Q: What does PBEsol give for orthorhombic InAu2Mg3 (Pmc2_1)?
A: The volume is 19.3 A^3/atom.

Task: estimate the r2SCAN+rVV10 result for the point defect Au_Pt in tetragonal Pt2IrTi (P4/mmm) (1 in 16).
Answer: ΔE_sub 1.11 eV